- triclinic BaLa2Th(BO3)4 (space group P-1), temperature: 300: r2SCAN lattice thermal conductivity in r2SCAN at 300 K in the best direction 1.24 W/(m K), mean lattice thermal conductivity with one isotope of each element at 300 K by the Boltzmann equation in r2SCAN 1.11 W/(m K), share of the heat-carrying phonons' scattering that is by four-phonon collisions at 300 K by the Boltzmann equation in r2SCAN 21.6 %, free path beyond which half of the heat is carried at 300 K by the Boltzmann equation in r2SCAN 7.4 nm, lattice thermal conductivity along a at 300 K by the Boltzmann equation in r2SCAN 1.21 W/(m K), lattice thermal conductivity along b at 300 K by the Boltzmann equation in r2SCAN 1.02 W/(m K)
- monoclinic Mn2TiO6 (space group C2/m): HSE06, on the structure from r2SCAN electronic permittivity 6.65